DFT results

Within r2SCAN+rVV10, without spin-orbit coupling, at 300 K, Pb4Ca3Se7 [R3] is found to have a density-of-states mass of the electrons of 0.89 mₑ and a density-of-states mass of the holes of 1.72 mₑ.

Within r2SCAN+rVV10, TiGe2O6 [P42/mnm] is found to have a density-of-states mass of the electrons of 1.20 mₑ, a density-of-states mass of the holes of 1.58 mₑ, an electrons' least distance to the next band, among the states near their edge of 1.06 eV, an electron mass in the lightest direction of 0.57 mₑ, an electron mass in the heaviest direction of 1.85 mₑ and a distance from the electrons' edge to the other spin's of 0.00 eV.

Within r²SCAN, Hf2Cu3NaO6 [C2/m] is found to have a density-of-states mass of the electrons of 0.94 mₑ, a density-of-states mass of the holes of 5.93 mₑ, a mean hole mass in r2SCAN of 3.89 mₑ, an electrons' least distance to the next band, among the states near their edge of 0.78 eV, an electron mass in the lightest direction of 0.35 mₑ and an electron mass in the heaviest direction of 1.64 mₑ.

Within r²SCAN, Be3Zn2MgS6 [Pc] is found to have a density-of-states mass of the electrons of 0.74 mₑ, a density-of-states mass of the holes of 1.42 mₑ, an electrons' least distance to the next band, among the states near their edge of 0.23 eV, an electron mass in the lightest direction of 0.28 mₑ, an electron mass in the heaviest direction of 1.41 mₑ and a distance from the electrons' edge to the other spin's of 0.00 eV.